We ran r2SCAN shifted to the HSE06 gap on Hf3O3N2 (space group Cm) and found that its refractive index at long wavelengths is 2.19, its electronic permittivity is 4.80, its refractive index at 589 nm is 2.25, its birefringence at long wavelengths is 0.039, its birefringence at 589 nm is 0.045 and its Abbe number is 28.
When Li2UF6 (space group P-31m) is calculated with r2SCAN+U shifted to the HSE06 gap, the refractive index at long wavelengths is 1.54, the electronic permittivity is 2.36, the refractive index at 589 nm is 1.55, the birefringence at long wavelengths is 0.010, the birefringence at 589 nm is 0.011 and the Abbe number is 70.